Q: What does r2SCAN give for a (110) slab of triclinic FeC3O3S in No. 2 (spin-restricted)?
A: The surface energy is 0.03 J/m2.

Q: What does r2SCAN give for the (210) surface of CdGaSbS in Pca21?
A: The surface energy is 0.42 J/m2.

Q: What does r2SCAN give for a (214) slab of tetragonal Hf3TaRu4 in No. 123?
A: The surface energy is 2.56 J/m2.

Q: What does r2SCAN+D4 give for a (0001) slab of rhombohedral silicon monotelluride in No. 160?
A: The surface energy is 0.32 J/m2.

Task: estimate the r2SCAN result for the (310) surface of A15 V3Si in Pm-3n.
Answer: surface energy 2.60 J/m2

Q: What does r2SCAN give for a (01-11) slab of trigonal Rh2Cu in No. 164?
A: The surface energy is 2.04 J/m2.

Task: estimate the r2SCAN+rVV10 result for a (11-1) slab of monoclinic perfluoroethane in No. 12.
Answer: surface energy 0.10 J/m2

Task: estimate the r2SCAN result for the (011) surface of Sr2Au3Bi in Pmmn.
Answer: surface energy 0.50 J/m2

Q: What does r2SCAN give for a (111) slab of tetragonal Li2SrBi2 in No. 129?
A: The surface energy is 0.54 J/m2.

Q: What does r2SCAN give for the (10-11) surface of Sc3AlN2 in P63/mmc?
A: The surface energy is 1.55 J/m2.

Task: estimate the r2SCAN result for the (110) surface of Hf2Mn in Fd-3m.
Answer: surface energy 2.00 J/m2

Task: estimate the r2SCAN result for a (11-20) slab of hexagonal KCuTe in No. 194.
Answer: surface energy 0.38 J/m2

Task: estimate the r2SCAN result for a (31-1) slab of monoclinic Hf2Mo2C3 in No. 12.
Answer: surface energy 1.96 J/m2

Task: estimate the r2SCAN result for a (10-13) slab of hexagonal LaPd2In in No. 194.
Answer: surface energy 1.01 J/m2

Task: estimate the PBEsol result for a (111) slab of orthorhombic YGe3 in No. 63.
Answer: surface energy 1.09 J/m2

Q: What does r2SCAN give for the (0001) surface of K3V3O8 in P-3m1?
A: The surface energy is 0.41 J/m2.

Task: estimate the r2SCAN result for a (101) slab of orthorhombic SmPdGe in No. 62.
Answer: surface energy 1.03 J/m2

Task: estimate the r2SCAN result for a (3-1-21) slab of rhombohedral LiPd6In8 in No. 148.
Answer: surface energy 1.01 J/m2

Q: What does r2SCAN give for a (332) slab of tetragonal Hf2Co in No. 140?
A: The surface energy is 2.17 J/m2.

Q: What does r2SCAN+D4 give for a (010) slab of monoclinic Bi4Te5S in No. 8?
A: The surface energy is 0.53 J/m2.

Q: What does r2SCAN+rVV10 give for a (001) slab of triclinic SrWN3 in No. 1?
A: The surface energy is 1.03 J/m2.

Task: estimate the r2SCAN result for a (110) slab of orthorhombic IrCuB in No. 43.
Answer: surface energy 1.82 J/m2

Task: estimate the r2SCAN result for a (110) slab of monoclinic V5C2 in No. 15.
Answer: surface energy 3.19 J/m2

Q: What does r2SCAN give for a (001) slab of tetragonal ZrMoN in No. 129?
A: The surface energy is 1.48 J/m2.

Task: estimate the r2SCAN result for the (110) surface of LaPd4Sb2 in P42/mnm.
Answer: surface energy 0.99 J/m2

Task: estimate the r2SCAN result for a (100) slab of orthorhombic Ba4P2O in No. 64.
Answer: surface energy 0.50 J/m2

Q: What does r2SCAN give for a (110) slab of monoclinic Ag2HgSiSe2S2 in No. 5?
A: The surface energy is 0.30 J/m2.

Q: What does r2SCAN+rVV10 give for a (201) slab of orthorhombic tribromofluoromethane in No. 62?
A: The surface energy is 0.10 J/m2.

Task: estimate the r2SCAN+rVV10 result for the (11-23) surface of CdGa4As4S in R3m (remark: may be polar).
Answer: surface energy 0.95 J/m2

Task: estimate the r2SCAN result for a (031) slab of orthorhombic W2Mo3Si3 in No. 72.
Answer: surface energy 2.63 J/m2

Q: What does r2SCAN give for a (0001) slab of rhombohedral MnCo5Ga4 in No. 166?
A: The surface energy is 1.62 J/m2.

Task: estimate the r2SCAN result for a (221) slab of cubic Ti3GaC4 in No. 221.
Answer: surface energy 1.37 J/m2